First-principles data

Task: estimate the r²SCAN result for an O atom (bonded to 1 Ga and 2 Zn; 3.64 Å from the defect) at interstitial H (charge -1; as a hydroxyl; nearest metals Zn at 2.5 Å, In at 2.9 Å, Ga at 3.3 Å, Ga at 3.4 Å and Zn at 3.6 Å) in InGaZnO₄ (amorphous, low density, 4.75 g/cm³) (remark: not checked against measurements; a learned potential made the glass; it may ionize in a larger cell; metals trap two of the electrons, and in HSE06 such forms are almost never as stable as charge +1; without the cell's charged background, about 0.2 eV higher per unit of positive charge; with the core hole its sign may differ).
Answer: O 1s binding energy shift without final-state effects, relative to the O average in the defect-free film -0.13 eV and O 1s binding energy shift in the initial-state approximation, relative to the same atom without the defect 0.07 eV